When conduction-band electrons in MgHg$_2$CdTe$_4$ in #121 is calculated with HSE06 + SOC, the absolute Seebeck coefficient S(T = 300 K) at doping level N = 1e+18 cm⁻³ is -182 μV/K and the absolute Seebeck coefficient S(T = 300 K) at doping level N = 1e+19 cm⁻³ is -58 μV/K.